Computed values

According to r2SCAN+rVV10, Sn₃SbTe₂ (P3̄m1) has an ω_p (E ∥ a) of 4.86 eV, a plasma frequency along the b axis of 4.86 eV, a plasma energy along the c direction of 4.84 eV and a largest principal value of the plasma frequency tensor of 4.86 eV. At the r²SCAN level, C15 TiFe₂ shows an E_f of -0.22 eV/atom. In experiments on TiFe2 (hexagonal, P63/mmc), the formation enthalpy is -87.4 kJ/mol (298 K).